A P_Te center in TaMo3Se7Te (space group P3m1) (1/4 substitution) was studied in MACE-MPA-0 (machine-learned potential) (remark: doubtful: it includes the strain energy of another functional's geometry), where its substitution energy E_sub equals 0.2 eV.

Within vdW-DF-cx, the barium calcium chromium oxide Ba2CaCr2O6 (space group I4/mmm) is found to have a maximum local spin moment of 2.696 μB.

Within r2SCAN+rVV10, Au substituting for Ag in LaAgO (space group P4/nmm) (1 in 8) is found to have a substitution energy E_sub of -0.9 eV.

Within HSE03, a (100)-oriented surface of Cs2CaCl2I2 (space group I4/mmm) (film thickness 8.1 Å) is found to have a calculated minimum direct energy gap of 4.193 eV.

Within HSEsol, a (100)-oriented surface of Hf-Ru-Pd-Ga compound HfRuPdGa (space group I-4m2) (film thickness 6.3 Å) is found to have an E_vac − EF of 4.2 eV.

Within HSE06, the (101) surface of Ti5RhPd4 (space group P4/mmm) (8.4 Å film) (remark: doubtful: it includes the strain energy of another functional's geometry) is found to have a surface energy γ of 2.0 J/m².

A V_O^0 center in MgH6Cu3O6Cl2 (space group P-3m1) (36 atoms per supercell, pure elements as reference) was studied in HSE06 (remark: doubtful: it includes the strain energy of another functional's geometry), where its ΔEf equals 4.2 eV.

A (11-20)-oriented surface of Al4N2PAs (space group P3m1) (film thickness 8.8 Å) was studied in PBEsol, where its ionisation energy equals 4.9 eV.

Within r2SCAN+D3(BJ)+SOC, Cl substituting for N in CuPN2 (space group I-42d) (1 in 16) (remark: doubtful: it includes the strain energy of another functional's geometry) is found to have a substitution energy E_sub of 5.0 eV.

A Sb_Cu center (6-fold site) in titanium copper oxide Ti3Cu3O (space group Fd-3m) (1/12 substitution) was studied in r2SCAN, where its DOS near EF (about ±0.4 eV) equals 0.842 states/eV per atom.

Within HSE06, a neutral I vacancy in Cs2ZrBr5I (space group I4mm) (36-atom cell) is found to have a calculated max. energy gap near EF of 3.124 eV, a net spin magnetization integrated over the cell of 1 μB and a maximum local spin moment of 0.645 μB.

the hafnium zirconium carbide HfZrC (space group P3m1) was studied in HSE06, where its DOS near EF (about ±0.4 eV) equals 0.529 states/eV per atom.